Formula & Symmetry & System & Functional & Remark & Result \\
\hline
In$_3$ScO$_6$ & R-3, #148 & - & GGA-PBEsol & - & volume 12.7 Å³ per atom \\
Sr2RhAuN & P4/mmm & C substituting for N, 1 in 6 & HSE06 & - & density of states within about 0.4 eV of the Fermi level 0.332 states/eV per atom \\
Ta$_5$Nb$_3$ & P4/mmm, #123 & (110) surface, 9.3 Å thick film & r²SCAN & doubtful & density of states within about 0.2 eV of the Fermi level 1.177 states/eV per atom \\
thortveitite-type Sc$_2$Si$_2$O$_7$ & - & Sc-site Ni (Ni$_{\mathrm{Sc}}$), 1 out of 6 & r²SCAN & - & lattice constant a 6.471 Å; lattice constant b 8.460 Å; lattice constant c 4.677 Å; mean distance from the doped site to its 6 nearest neighbours 2.031 Å; change in volume per atom -1.763 % \\